Computed values

Compound & Space group & Case & measured & Functional & Remark & Result \\
\hline
Zr8C5N3 & R-3m, rhombohedral & - & - & GGA-PBEsol & - & N(E) within ~0.4 eV of E_F 0.242 states/eV per atom; G_H 181.2 GPa; aggregate Young's modulus Y (VRH) 437.6 GPa; elastic stiffness coefficient c11 486.3 GPa; elastic stiffness coefficient c12 125.5 GPa; elastic stiffness coefficient c13 137.9 GPa \\
Cd2SiGeP3As & P1, triclinic & - & - & r²SCAN & - & hole eff. mass (directional harmonic avg.) 0.228 m₀; G_H 38.62 GPa; aggregate Young's modulus Y (VRH) 98.86 GPa; energy of mixing ΔE_mix (reference states: Cd2Si2P3As and Cd2Ge2P3As, both in space group C2) -0.170 meV/atom; Hill-averaged Poisson ratio 0.280; v_L (polycrystal) 5.270 km s⁻¹ \\
RbAuZnS2 & C2/m, monoclinic & Br_S center, 1 in every 12 substituted & - & DFT-LDA & doubtful: the moment doesn't fit the electron count, so bands are partly filled on this k-mesh & calculated widest gap in the density of states around E_F 0.996 eV; calculated ε(lowest unoccupied) − ε(highest occupied) 0.000 eV \\
Fe4Al3Si & P4/mmm & - & - & HSE & - & N(E) within ~0.2 eV of E_F 0.149 states/eV per atom; spin polarisation near the Fermi level -6.73 %; largest local spin magnetic moment μ_spin 1.192 μB \\
Ba2PdZn3Ga4 & P-4m2, tetragonal & neutral Pd_Zn center (4-fold site), 30-atom supercell, referenced to the pure elements & - & r2SCAN+SOC & doubtful: it includes the strain energy of another functional's geometry & energy of formation -0.87 eV \\
CaHf4Zn5 & P4/mmm & - & - & PET-OMAD-S (machine-learned potential) & - & average volume per atom 18.3 Å³/atom \\
(100) YTaN2O surface & Pnma, orthorhombic & 5.7 Å slab & - & HISS+SOC & - & CBM depth below vacuum 2.09 eV \\
PbClI & P4/nmm, tetragonal & - & - & PET-MAD-S 1.6 (machine-learned potential) & - & ΔH_f -1.13 eV per atom \\
Nb2TiSe6 & C2/m & sheet, 1 layer & - & rVV10 & - & ΔH_f -0.77 eV per atom \\
Ti3Sn & Pm-3m, cubic & Ca_Sn center, 1 in every 8 substituted & - & TM & - & N(E) within ~0.4 eV of E_F 1.397 states/eV per atom \\
Zr4IrPtNi2Ge8 & Cm, monoclinic & - & - & GGA-PBEsol & - & N(E) within ~0.4 eV of E_F 0.411 states/eV per atom; energy of mixing ΔE_mix (reference states: Zr2PtNiGe4 and Zr2IrNiGe4, both in space group Pm) -2.994 meV/atom \\
SrYAgSTe2 & Cmcm, orthorhombic & neutral V_Y center, simulation box of 36 atoms & - & r²SCAN & doubtful: the cell, or its vacuum, may be too small for this result & average outward breathing displacement of the defect's nearest neighbours 0.055 Å; largest displacement of a host atom 0.315 Å \\
LaRhCuZn & R3m, rhombohedral & - & - & GGA-PBEsol & without LO-TO splitting & highest phonon wavenumber at q = 0 (without LO–TO splitting) 235 cm-1 \\
ilmenite nickel titanate & - & - & ordered moment 2.3 μB (for Ni, neutron diffraction) & MS1 & not the ground state & largest local spin magnetic moment μ_spin 1.668 μB \\
TaSn2S3Se3 & P3m1, trigonal & - & - & r2SCAN+rVV10 & - & N(E) within ~0.4 eV of E_F 0.240 states/eV per atom \\
LaAu2ZnGa & I-4m2 & (100) surface, 4.3 Å film & - & HSE & - & vacuum work function 3.99 eV \\
ScZrTi2P2 & I4mm, tetragonal & neutral V_Ti center, simulation box of 30 atoms & - & HSE & - & N(E) within ~0.4 eV of E_F 0.501 states/eV per atom \\
SnBi3AsS7 & Cm, monoclinic & - & - & r²SCAN & doubtful: it includes the strain energy of another functional's geometry & energy of mixing ΔE_mix (reference states: SnBi4S7 and SnAs4S7, both in space group Cm) 18.66 meV/atom \\
rhombohedral bismuth selenide & - & Cl_Se center (6-fold site), 1 in every 21 substituted & undoped Bi2Se3 (tetradymite, R-3m): band gap 0.27 eV (298 K) & HSE06+D3(BJ) & - & calculated widest gap in the density of states around E_F 0.478 eV; calculated ε(lowest unoccupied) − ε(highest occupied) 0.000 eV \\
TaWV2S8 & P3m1 & neutral S vacancy (site 6 of 8), 36-atom cell & - & r2SCAN+D3(BJ) & - & N(E) within ~0.4 eV of E_F 0.350 states/eV per atom; spin polarisation near the Fermi level -19.25 %; total magnetic moment per cell 5.315 μB; largest local spin magnetic moment μ_spin 0.967 μB \\
RbAgInCl6 & C2, monoclinic & neutral Ag_i center, simulation box of 27 atoms & - & r²SCAN & doubtful: the average over energy may be far from the value at the Fermi level itself, and can even change the other way & N(E) within ~0.4 eV of E_F 0.410 states/eV per atom \\
K3Ag3As2 & R-3m, rhombohedral & - & - & GGA-PBEsol & - & elastic stiffness coefficient c33 50.71 GPa; elastic stiffness coefficient c44 12.32 GPa; Hill-averaged Poisson ratio 0.305; v_L (polycrystal) 3.061 km s⁻¹; polycrystalline shear wave velocity 1.622 km s⁻¹; elastic Debye temperature θ_D 180.2 K \\
USiS & P4/nmm, tetragonal & Nb_U center, 1 in every 8 substituted & - & DFT-LDA & - & N(E) within ~0.4 eV of E_F 1.562 states/eV per atom; spin polarisation near the Fermi level 42.84 %; total magnetic moment per cell 11.14 μB; largest local spin magnetic moment μ_spin 1.571 μB \\
Ag2Cu3 & P42/m & Fe substituting for Cu (next to 6 Ag and 6 Cu), 1 in 18 & - & GGA-PBEsol & - & N(E) within ~0.4 eV of E_F 0.371 states/eV per atom; spin polarisation near the Fermi level -23.28 %; total magnetic moment per cell 2.756 μB; largest local spin magnetic moment μ_spin 2.872 μB \\